Simulation summary

At the DFT-PBEsol level, Cu at the Pt position in FePtNi in P3m1 (25% Cu) shows a lattice constant a of 2.603 Å, a lattice constant c of 6.238 Å, a mean distance from the doped site to its 12 nearest neighbours of 2.610 Å and a change in volume per atom of -3.143 %.
At the DFT-HSE06 level, a neutral In vacancy (next to 1 As and 3 P) in In2PAs in R3m (28-atom cell) (remark: doubtful) shows a net spin moment of the cell of 3 μB.
At the MACE-MPA-0+D3(BJ) (machine-learned potential) level, MoSeTe in R3m shows a volume of 22.1 Å³/atom.
According to LAK, KHInBP2O9 in P-1 (remark: doubtful: it includes the strain energy of another functional's geometry) has a formation energy of -2.38 eV/atom.
At the PET-OMat-S (machine-learned potential) level, ZnSiN2(11-20) surface in P3m1 (4.6 Å film) shows a surface energy of 1.28 J/m2.
At the vdW-DF-C09 level, TaNb in P21/m (remark: doubtful: it includes the strain energy of another functional's geometry) shows a formation energy of 0.00 eV/atom.
According to DFT (LDA), Sr8H8Br7Cl in P4mm (far pair) (remark: doubtful: it includes the strain energy of another functional's geometry) has an interaction energy of the pair (negative for attraction) of -0.016 eV.
At the DFT-r2SCAN level, Sn4Ge3C in P-43m (remark: doubtful: it includes the strain energy of another functional's geometry) shows a formation energy of 0.36 eV/atom.
At the DFT (LDA) level, ilmenite-type MgGeO3(0001) surface (9.2 Å film) shows an ionization potential of 5.98 eV.
At the DFT-PBE level, a (10-10) film of Nb2C (about 8 Å thick, with Ta for the outermost Nb) shows a work function of 3.69 eV.
According to HSEsol, GeSiN2O in Cm has a calculated band gap of 5.31 eV.
According to DFT-PBE, Pt2GeSi(010) surface in P21/m (5.5 Å film) (remark: doubtful: it includes the strain energy of another functional's geometry) has a surface energy of 1.29 J/m2.
According to DFT-PBEsol, a two-dimensional (2D) nanosheet of CdTiCl6 has an ionization potential of 7.78 eV.
According to DFT-PBE, As at the C position in Si7C in R3 (1 in 4) has a substitution energy of -0.80 eV.
At the DFT-PBE level, a two-dimensional (2D) nanosheet of WTe2 (under +2% of biaxial strain in its plane) shows an ionization potential of 4.65 eV.
According to HSE06@PBE, InAlSb2(11-20) surface in R3m (4.5 Å film) has an ionization potential of 5.29 eV.
At the PET-OMAD-S+D3(BJ) (machine-learned potential) level, a two-dimensional (2D) nanosheet of Al2SeS in P-3m1 (1 layer) shows a cleavage energy of 0.43 J/m2.
According to LAK, Hg substituting for Al in zinc-blende AlP in F-43m (1 in 16) has a calculated widest gap near the Fermi level of 2.214 eV and a calculated gap between filled and empty levels of 0.000 eV. Measurements on undoped AlP (zincblende, F-43m) find a band gap of 2.45 eV (298 K, indirect).
According to PBEsol+D3(BJ), a neutral Si-on-Ge antisite (site 1 of 2) in Ge3SiO8 in C2 (24-atom cell, from the pure elements) has a formation energy of -3.59 eV.
According to DFT-PBE, Ba2SrPbO in P4/mmm has a density of 6.114 g/cm³, a lattice constant c of 5.294 Å and a mean distance from Sr to its 2 nearest neighbours of 2.647 Å.
At the DFT (LDA) level, a neutral Ca vacancy in Ca6BiSiN2 in Fm-3m (40-atom cell) shows a density of states within about 0.4 eV of the Fermi level of 0.591 states/eV per atom.
According to DFT-PBEsol, La2AlGaO6 in R-3 has an electron effective mass of 1.76 m_e.
At the LDA (VWN) level, the (010) surface of Mg2CdO3 in Immm (4.4 Å film) (remark: doubtful: it includes the strain energy of another functional's geometry) shows a surface energy of 0.95 J/m2.
According to PET-OMat-S (machine-learned potential), InAl4(110) surface in I4/mmm (6.3 Å film) has a surface energy of 0.61 J/m2.